We ran HSE12+SOC on SnGe2(100) [I-4m2] (slab thickness 4.2 Å, H-passivated) and found that its calculated minimum direct band gap is 2.011 eV.

When Pt4GaSn [P4/mmm] is calculated with GGA-PBEsol, the K0 is 181 GPa.

When La2Y2Zn3Ga [R3m] is calculated with HSE, the vt (polycrystal) is 2.408 km/s and the θD from elastic constants is 271.3 K.

When a neutral Sb vacancy in La5Ge2Sb [Fmmm] (32-atom cell) is calculated with SOGGA, the DOS near EF (about ±0.4 eV) is 1.142 states/eV per atom.